DFT results

When Sr2Sb2O2S3 (C2/m) is calculated with r2SCAN, the average electron effective mass is 0.38 m0.
When In3TeS2 (C2/m) is calculated with HSE06+D3(BJ), the average electron effective mass is 0.15 m0.
When CaAg2Se2 (P-3m1) is calculated with r²SCAN+SOC, the average electron effective mass is 0.14 m0.
We ran r²SCAN+D4 on BaCa3SbTe2Cl (Immm) (remark: doubtful) and found that its average electron effective mass is 0.41 m0.
When Al4TiSnO10 (Amm2) is calculated with LDA, the average electron effective mass is 4.08 m0.
When CdB2GeO6 (R-3) is calculated with r2SCAN, the average electron effective mass is 0.48 m0.
When BeLi2Cl4 (I-42m) is calculated with TM, the average electron effective mass is 0.51 m0.
We ran PBEsol on CaFeBiHfO6 (R3) (remark: not the ground state) and found that its average electron effective mass is 2.28 m0.
We ran LDA on Pb2SnSTe2 (P3m1) (remark: doubtful: the gap is so narrow that the bands may be inverted) and found that its average electron effective mass is 0.17 m0.
When SrCd3S4 (P4/mmm) is calculated with AK13, the average electron effective mass is 0.25 m0.
We ran LDA on calcite-type magnesium carbonate (+1.5% (0001) biaxial strain) and found that its average electron effective mass is 1.20 m0.
We ran TASK on NaIrSe2 (P-3m1) and found that its average electron effective mass is 0.40 m0.